Computed values

Crystal, Symmetry, System, Functional, Remark, Result
BaCa3Sr2Fe2O12, P-4, -, vdW-DF, doubtful, density of states N(E) averaged over approximately E_F ± 0.4 eV 0.376 states/eV per atom; spin polarisation in the vicinity of the Fermi level -49.60 %
NaRuBi2O6, P21/c, "(001) surface, 8.0 Å film", DFT-PBEsol, not the ground state, density of states N(E) averaged over approximately E_F ± 0.2 eV 0.345 states/eV per atom; spin polarisation in the vicinity of the Fermi level 0.36 %; highest spin magnetic moment among all atomic sites 1.377 Bohr magnetons
AlSiO3 (10-10), P-31m, 12.3 Å film, DFT-HSE06, -, ionization potential 6.7 eV
SrMg2InSn, I4mm, "substitutional sodium impurity at the strontium site, 1 in 9", TM, -, density of states N(E) averaged over approximately E_F ± 0.4 eV 0.282 states/eV per atom
Sc4Ag2ZnAl, R-3m, "neutral aluminum vacancy defect, 32-atom cell", DFT-r2SCAN, -, density of states N(E) averaged over approximately E_F ± 0.4 eV 0.842 states/eV per atom
W2Fe3P, P63/mmc, -, SevenNet-0 (machine-learned potential), -, arithmetic mean of the Voigt and Reuss shear moduli 70.83 GPa; Young's modulus (Voigt–Reuss–Hill average) 191.9 GPa; elastic stiffness constant C11 336.4 GPa; elastic stiffness constant C12 189.8 GPa; elastic stiffness constant C13 132.7 GPa; elastic stiffness constant C33 400.3 GPa
Nb4VC5, C2/m, "(110) surface, 11.8 Å film", DFT-PBEsol, -, surface energy per unit area 3.3 J m-2
TaPt6Ga, P4/mmm, "neutral antisite tantalum on the gallium sublattice, 32-atom cell, from the pure elements", DFT-PBEsol, -, energy of formation 0.1 eV